First-principles data

Ca-Mg-La-Ag compound CaMgLaAg (#99), point defect Va_La^{×}, 32-atom cell
functional: DFT (PBEsol)
average outward movement of the atoms coordinating the defect site: -0.115 Å
maximum atomic displacement in the host lattice: 1.648 Å

TiNi2Si6 (P-3m1), (10-10) surface, 12.8 Å film
functional: DFT (PBEsol)
surface energy: 1.60 J/m²

NiTa2O6 (P42/mnm), (100) surface, 4.7 Å film
functional: r²SCAN+rVV10
EA: 4.93 eV

CaPS3 (R-3), sheet, 2 layers
functional: HISS
CBM effective mass: 0.57 m_e

vanadium molybdenum oxide VMoO5 (#85), point defect La_Mo, 1 in 4
functional: DFT (PBEsol)
ΔE_sub: -2.96 eV

Ba-Pd-Zn compound Ba4PdZn3 (#25), point defect Va_Pd^{×}, 32-atom cell, from the pure elements
functional: r2SCAN meta-GGA
defect formation enthalpy ΔHf: 1.61 eV

vanadium tungsten germanide V6WGe (#38), point defect Va_V^{×} (site 1 of 4), 32-atom cell, from the pure elements
functional: PET-MAD-S 1.6 (machine-learned potential)
defect formation enthalpy ΔHf: 2.82 eV

Zr5C4N (#71), (010) surface, 7.0 Å film
functional: PET-OMAD-S (machine-learned potential)
surface energy: 1.77 J/m²